1. TiV6Cr2 [C2/m]: r2SCAN meta-GGA resistivity times mean free path along worst axis 12.3 ×10⁻¹⁶ Ω m², spin polarisation of current 9 %
2. monoclinic Sr₂PtGe [P2₁/m]: r2SCAN meta-GGA volume 28.5 Å³ per atom
3. orthorhombic Gd(SO₄)F [Pnma]: r2SCAN meta-GGA Neel temperature 0.57 K, mean field temperature 1.5 K, Curie Weiss temperature -1.5 K, magnon bandwidth 0.11 meV, fastest magnon speed 0.066 km/s, slowest magnon speed 0.02 km/s
4. LaMo2B6 [Immm]: r2SCAN meta-GGA elastic constant (C44) 183 GPa, elastic constant (C55) 180 GPa, elastic constant (C66) 210 GPa
5. orthorhombic Sr₂ZnIn₃ [Pmm2]: r2SCAN meta-GGA states at the Fermi level 0.38 per eV per atom
6. orthorhombic SrFe₃(PO₄)₃ [Imma]: r2SCAN+U electron density of states mass 16 m_e, effective density of conduction states at 300 K 1.7e+21 per cm³, distance to the next conduction band of its spin 0.00 eV, hole mass 28 m_e, hole density of states mass 20 m_e, effective density of valence states at 300 K 2.2e+21 per cm³
7. tetragonal Mg₃Rh₂Ag [P4/mmm]: r2SCAN meta-GGA unscreened plasma energy of free electrons 5.21 eV, lowest plasmon 14.51 eV, plasmonic quality −ε1/ε2 at 633 nm 0.83, sunlight absorbed by an opaque piece 33 %, daylight through a 10 nm film 32 %, width of hyperbolic range 0.00 eV
8. CsNdCdTe3 [Cmcm]: r2SCAN+rVV10 hole mass (along a) 0.21 m_e, hole mass (along c) 1.6 m_e, hole mass (along b) 1.9 m_e
9. rhombohedral FrYS₂ [R-3m]: r2SCAN+rVV10 distance to the next valence band 0.00 eV
10. tetragonal SrPt₂SbAs [P4/nmm]: r2SCAN meta-GGA width of hyperbolic range 0.00 eV, mean interband ε2 from 800 to 2500 nm 31
11. tetragonal Fe₂CoNiN [P4/mmm]: r2SCAN meta-GGA nearest neighbours (Ni–N) 1.83 Å, nearest neighbours (Fe–N) 1.90 Å, nearest neighbours (Fe–Co) 2.64 Å
12. rhombohedral Ag₆Al [R-3]: r2SCAN meta-GGA mean interband ε2 from 800 to 2500 nm 25